Calculated properties

[PBEsol] GeAs₂S₂Te₂ (Cm): shortest As–neighbor distance in the first coordination shell = 2.210 Å
[LDA] LaAsO₄ (I4₁/amd) (remark: doubtful): shortest As–neighbor distance in the first coordination shell = 1.703 Å, distance from arsenic to the furthest atom in its first coordination sphere = 1.703 Å
[PBEsol] InAl₃NAs₃ (Cm): shortest As–neighbor distance in the first coordination shell = 2.433 Å, distance from arsenic to the furthest atom in its first coordination sphere = 2.652 Å
[PBE] LiCa₄GaAs₄ (Cm): shortest As–neighbor distance in the first coordination shell = 2.479 Å, distance from arsenic to the furthest atom in its first coordination sphere = 3.113 Å
[PBEsol] GaAl₇As₄Sb₄ (Cm): shortest As–neighbor distance in the first coordination shell = 2.459 Å, distance from arsenic to the furthest atom in its first coordination sphere = 2.505 Å
[PBEsol] LiCu₄PAs₂ (P4/mmm), pressurized to 4 GPa (remark: doubtful): shortest As–neighbor distance in the first coordination shell = 2.378 Å
[PBEsol] In₅GaAsP₂Sb₃ (Pm): shortest As–neighbor distance in the first coordination shell = 2.634 Å, distance from arsenic to the furthest atom in its first coordination sphere = 2.665 Å
[PBE] Nb₂AsP (Pc): shortest As–neighbor distance in the first coordination shell = 2.584 Å, distance from arsenic to the furthest atom in its first coordination sphere = 2.611 Å